Calculated properties

Sc11Cu4Al9 (Cmmm) | r²SCAN | energy of formation -0.46 eV/atom
YNb6Sn6 (P6/mmm) | r²SCAN | states at Fermi level with spin-orbit coupling 0.17 per eV per atom
SrSc2Ga4 (Immm) | r²SCAN | mean interband ε2 from 800 to 2500 nm 24
Y4RhIn12 (Im-3m) | r²SCAN | reflectance (450 nm) 63 % | reflectance (550 nm) 61 % | reflectance (633 nm) 61 % | reflectance (650 nm) 60 %